r2SCAN ΔSCF on HSE06 geometries run on Al2O3 on Si(001), O atom (bonded to 3 Al at 1.72 to 2.02 Å; 2.4 Å from the defect's centre; 2.3 Å into the amorphous Al2O3 from the interface) at an O vacancy (charge 0; 3.8 Å into the amorphous Al2O3 from the interface) in a stack (remark: atoms' shifts narrowly missed their lab check; one small model of the interface; includes a wider rearrangement of the stack) finished: ΔBE (O 1s, same atom, with defect minus without) = -0.90 eV
rev-vdW-DF2 on r2SCAN+rVV10 geometries run on atomic chlorine (one atom) on freestanding 1L 1H-WSe2 with one vacancy in the top Se sublayer (remark: barely checked against measurements) finished: E_ads at the preferred site (vs. isolated atom, > 0 if bound) = 2.97 eV, adsorption energy referenced to ½ Cl2, at the deepest site = -1.55 eV, ΔE vs a pristine-sheet adatom (deepest site) = -1.81 eV
RPBE//r2SCAN+rVV10 run on fluorinated bixbyite In2O3(111), with 3.4 F per nm², ligand transfer F* + Si(CH3)4 → CH3* + SiF(CH3)3, which hands CH3 to a top In atom (originally bonded to 3 O and 3 F), 1.78 nm² cell (remark: r2SCAN+rVV10 missed its lab check on barriers; the reagent may bind far more strongly at the surface's O) finished: reaction barrier with respect to the adsorbed reactant = 2.10 eV, highest overall barrier between any state and a later state, with the desorption step counted = 2.40 eV
rev-vdW-DF2 run on reaction Zr(cyclo[C(CH2)CHCHCHCH])(MeCp)* → Zr(MeCp)* + cyclo[C(CH2)CHCHCHCH]* on Si-terminated ZrSi2(021) (axes c < a < b) (remark: this method puts whole depositions too far uphill) finished: energy change of the surface reaction, each species adsorbed on its own = -0.43 eV
optB86b-vdW on r2SCAN geometries run on Ni2Al3 [P-3m1], Re replacing Al (Re_Al), lowest-energy inequivalent site (remark: not checked against measurements) finished: Re impurity formation energy, referenced to bulk Re and bulk Al = 2.58 eV
LC-ωPBE run on dangling bond of Ge3≡Ge• type near the Ge(001)/HfO2 interface, 0.7 Å into the Ge from interface 2, the lower (001) face of Ge against HfO2, total charge 0, reaction: among the atoms of Ge• + HCl, a step that breaks Ge-Ge, Hf-O and O-H and forms Ge-H and Hf-Cl (remark: one path at one site in one model; an end point may not be fully relaxed; the path dips below its end; the products have a lower arrangement; not checked against measurements) finished: reaction energy, ΔE = 1.82 eV
TASK on r2SCAN geometries run on InSb (F-43m) with Cd on 3.12% of the In sites (4.5×10²⁰ cm⁻³), periodic array of neutral dopants, at the undoped r2SCAN+rVV10 lattice, no spin-orbit coupling (remark: not checked against measurements) finished: Fermi level depth below the valence band maximum (undoped host, rigid-band approximation, same hole concentration) = 0.210 eV, D(EF) for rigid bands of the pure host at matched hole density = 3.4e+21 per eV per cm³
r²SCAN run on β-gallia [C2/m], Ti–Li complex (Ti_Ga–Li_Ga), charge -1, on the Ga site with 6 O at 1.94 to 2.07 Å, atom: O with 1 Ti at 1.79 Å, 1 Ga at 1.84 Å and 1 Li at 2.21 Å, 1.8 Å from the defect finished: O Bader charge q (ground state) = -1.18 e, shift in the QTAIM atomic charge of O from its value in the defect-free crystal = 0.12 e